crystal, case, theory, remark, ¹⁹F hyperfine A-tensor eigenvalue with the smallest absolute value [MHz], principal fluorine-19 hyperfine coupling of intermediate magnitude [MHz], principal fluorine-19 hyperfine coupling of greatest magnitude [MHz], core-electron contribution A1c to the ¹⁹F Fermi contact term [MHz]
4H-carborundum, "Sc–F complex (Sc_{Si}–F_{i}), 4H polytype, charge -1, spin 1/2, on the quasi-cubic site of Si, about C1 symmetry, nucleus: F with 3 Si at 1.88 to 2.14 Å and 1 Sc at 2.11 Å, part of the defect, 2.21 Å from the atom with the most spin", HSE06 hybrid DFT, this charge is never the stable one; in a test radical the isotropic part was over 25% off the all-electron value, 4.55, 7.31, 123, -23.8